First-principles data

compound & symmetry & system & functional & CO adsorption energy from a machine learning potential (structure relaxed with that potential, not DFT) [eV] \\
\hline
TiWB & Cmcm & (010) surface & learned potential, on a structure that it relaxed and DFT didn't & -3.31 \\
NdCo2B2 & I4/mmm, #139 & (001) face & learned potential, on a structure that it relaxed and DFT didn't & -1.51 \\
ScRuSn(0001) surface & P$\bar{6}$2m, No. 189 & - & learned potential, on a structure that it relaxed and DFT didn't & -3.05 \\
NdRh2P & Cmcm & (100) surface & learned potential, on a structure that it relaxed and DFT didn't & -1.43 \\
Ti2WRe & Fm-3m & (100) surface & learned potential, on a structure that it relaxed and DFT didn't & -2.90 \\
NaPtCu(101) surface & Imma, No. 74 & slab: large & learned potential, on a structure that it relaxed and DFT didn't & -1.70 \\
Hf$_3$Si$_2$(100) surface & P4/mbm, No. 127 & - & learned potential, on a structure that it relaxed and DFT didn't & -3.00 \\
YRh$_2$Si$_2$(001) surface & I4/mmm, No. 139 & slab: large & learned potential, on a structure that it relaxed and DFT didn't & -1.784 \\